Task: estimate the PBEsol ΔSCF on r2SCAN+rVV10 geometries result for a C atom (in CH3O; bonded to 3 H and O) of reacted SiMe3(OMe) (split into C3H9Si (on O) and CH3O (on Hf)) on hydroxylated monoclinic HfO2(-111), with 2.3 terminal OH and 2.3 bridging OH per nm² (coverage 0.76 per nm²) (remark: not checked against measurements; other products may be lower).
Answer: core-level C 1s binding-energy shift (relative to C bonded to 3 H and O in gaseous SiMe3(OMe)) -0.98 eV

Task: estimate the PBEsol ΔSCF on r2SCAN+rVV10 geometries result for a C atom (in C4F6; bonded to 2 F and C, and to C of the surface) of reacted hexafluorobutadiene (turned into C5H3F6 (with CH3 from the slab, on Si)) on silylated SiO2 (α-cristobalite, (101) face) with 2.4 –OSi(CH₃)₃ and 2.4 residual OH per nm² (areal coverage of 0.61 per square nanometer) (remark: not checked against measurements; one of several forms of this termination; other products may be lower).
Answer: core-level C 1s binding-energy shift (relative to C bonded to 2 F and C in gaseous C4F6) -1.65 eV

Q: What does HSE06 ΔSCF on r2SCAN+rVV10 geometries give for a C atom (in C7H9Ru; bonded to 2 H and 2 C) of the adsorbed product of the step O-H* + Ru(EtCp)2 → O-Ru(EtCp)* + EtCpH on α-Al2O3 (0001) (hydroxylated, bridging OH: 15.3 nm⁻²) (areal coverage of 0.73 per square nanometer) (remark: not checked against measurements; the product may have lower forms)?
A: The core-level C 1s binding-energy shift (relative to C bonded to 2 H and 2 C in gaseous Ru(EtCp)2) is -0.96 eV.

Q: What does RPBE ΔSCF on r2SCAN+rVV10 geometries give for a C atom (bonded to O and Co, and to 2 Si and Ti of the surface) of intact adsorbed CoCp(CO)2 on bare C54-TiSi2(001) (coverage 0.64 per nm²) (remark: not checked against measurements; the thin slab distorts; the surface is metastable, as it has a lower form; at best metastable, as a reacted form is lower; a bond of the surface opens)?
A: The core-level C 1s binding-energy shift (relative to C bonded to O and Co in gaseous CoCp(CO)2, after adding the adsorbate-free surface's work function) is -4.62 eV.

Q: What does PBEsol ΔSCF on r2SCAN+rVV10 geometries give for a C atom (in C5H9N2, which has no bond to the surface; bonded to H and 2 N) of reacted 1,3-dimethylimidazol-2-ylidene (turned into C5H9N2 (with H from the slab, with no bond to the surface)) on O-terminated TiN(111) (1 ML of O on the sites of the next N layer, with H on one third of the O atoms) (areal coverage of 1.08 per square nanometer) (remark: not checked against measurements; an idealized termination; other products may be lower; a charge-transfer final state, so the main line may lie higher)?
A: The core-level C 1s binding-energy shift (relative to C bonded to 2 N in gaseous IMe, after adding the adsorbate-free surface's work function) is 0.32 eV.

Task: estimate the PBEsol ΔSCF on r2SCAN+rVV10 geometries result for a C atom (in C6H17N2OZr; bonded to 3 H and N; one of 2 alike) of the adsorbed product of the step O-Zr(NEtMe)3* + H2O → O-Zr(NEtMe)2(OH)* + HNEtMe (earlier: Zr(NEtMe)4 binds at O-H and loses NEtMe as HNEtMe) on hydroxylated m-ZrO2(-111) at a bridging OH coverage of 4.5 nm⁻² (areal coverage of 0.75 per square nanometer) (remark: not checked against measurements; the product may have lower forms).
Answer: core-level C 1s binding-energy shift (relative to C bonded to 3 H and N in gaseous Zr(NEtMe)4) -0.58 eV

Q: What does PBEsol ΔSCF on r2SCAN+rVV10 geometries give for a C atom (bonded to 2 H and 2 C; one of 2 alike) of intact adsorbed BuNH2 on O-covered Mo(110) (0.50 ML, threefold sites, 2×1) (areal coverage of 0.89 per square nanometer) (remark: not checked against measurements; the hole is probably overscreened in this small cell)?
A: The core-level C 1s binding-energy shift (relative to C bonded to 2 H and 2 C in gaseous BuNH2, 1.52 and 1.52 Å from its heavy neighbours, after adding the adsorbate-free surface's work function) is -0.41 eV.

Task: estimate the PBEsol ΔSCF on r2SCAN+rVV10 geometries result for a C atom (in C4H12N2Si; bonded to 3 H and N; C-N 1.46 Å; one of 2 alike) of reacted SiH2(NMe2)2 (split into C4H12N2Si (on O and Ru) and 2 × H (on Ru)) on O(2×2)/Ru(0001) surface with hcp-site O at 1/4 ML coverage (areal coverage of 0.99 per square nanometer) (remark: not checked against measurements; other products may be lower; the hole is probably overscreened in this small cell).
Answer: core-level C 1s binding-energy shift (relative to C bonded to 3 H and N in gaseous SiH2(NMe2)2, after adding the adsorbate-free surface's work function) -0.57 eV

Task: estimate the r2SCAN ΔSCF on r2SCAN+rVV10 geometries result for a C atom (bonded to 3 H and In; one of 3 alike) of intact adsorbed InMe3 on bare Si(100), with buckled dimers (p(2×2)) (coverage 0.85 per nm²) (remark: not checked against measurements; at best metastable, as a reacted form is lower).
Answer: core-level C 1s binding-energy shift (relative to C bonded to 3 H and In in gaseous InMe3) -2.07 eV, initial-state part of the C 1s shift (relative to C bonded to 3 H and In in gaseous InMe3) -0.20 eV and final-state (screening) part of the C 1s shift (relative to C bonded to 3 H and In in gaseous InMe3) -1.87 eV

Q: What does RPBE ΔSCF on r2SCAN+rVV10 geometries give for a C atom (in C14H17Ru; bonded to H and 2 C, and to 2 Ru of the surface) of reacted Ru(EtCp)2 (split into C14H17Ru (on Al and Ru) and H (on Ru)) on bare RuAl (110) substrate (areal coverage of 1.00 per square nanometer) (remark: not checked against measurements; other products may be lower)?
A: The core-level C 1s binding-energy shift (relative to C bonded to H, 2 C and Ru in gaseous Ru(EtCp)2, 1.43, 1.43 and 2.18 Å from its heavy neighbours, after adding the adsorbate-free surface's work function) is -0.55 eV.

Task: estimate the r2SCAN ΔSCF on r2SCAN+rVV10 geometries result for a C atom (bonded to 3 H and O) of intact adsorbed SiMe3(OMe) on bare NiAl (110) substrate (areal coverage of 1.08 per square nanometer) (remark: not checked against measurements; the hole is probably overscreened in this small cell).
Answer: core-level C 1s binding-energy shift (relative to C bonded to 3 H and O in gaseous SiMe3(OMe), after adding the adsorbate-free surface's work function) -0.79 eV and final-state (screening) part of the C 1s shift (relative to C bonded to 3 H and O in gaseous SiMe3(OMe), after adding the adsorbate-free surface's work function) -2.35 eV

Q: What does PBEsol ΔSCF on r2SCAN+rVV10 geometries give for a C atom (bonded to 2 H, O and C) of intact adsorbed EtOH on clean amorphous InGaZnO4 surface (areal coverage of 0.86 per square nanometer) (remark: not checked against measurements; one small patch, and a learned potential made the glass)?
A: The core-level C 1s binding-energy shift (relative to C bonded to 2 H, O and C in gaseous EtOH) is 0.22 eV.